Computed values

[DFT (PBEsol)] InAlC in F-43m: enthalpy of formation = 1.2 eV/atom
[WC] Li16Ta2N8O in R-3 (remark: doubtful: it includes the strain energy of another functional's geometry): enthalpy of formation = -1.1 eV/atom
[DFT (PBEsol)] Ni4AgCoSn2 in R3m, no. 160: enthalpy of formation = 0.0 eV/atom
[r2SCAN+rVV10] SnSi3 in C2 (remark: doubtful: it includes the strain energy of another functional's geometry): enthalpy of formation = 0.3 eV/atom